DFT results

Ag3ScZrTe5 (No. 11) / r2SCAN+rVV10 / ρ_calc: 6.84 g/cm³ / decomposition energy ΔEd (compound minus competing phases): 52 meV/atom / atomisation energy per atom: 3.88 eV/atom / DOS at the Fermi level: 0.20 per eV per atom
NbMnGe (P-62m) / DFT (r2SCAN) / magnetization M: 0.00 μB per atom